Simulation summary

When CH3|Si3|Cl with 10×10¹² electrons per cm² is calculated with VASP (PBE, rigid bands), the energy-gap Stark shift is -45 meV, the gate voltage is 2.54 V and the capacitive equivalent oxide thickness (CET) is 1.71 nm.